Computed values

We ran HSE06 hybrid DFT on C40 TiSi2 (remark: without LO-TO splitting) and found that its top optical phonon is 398 cm-1.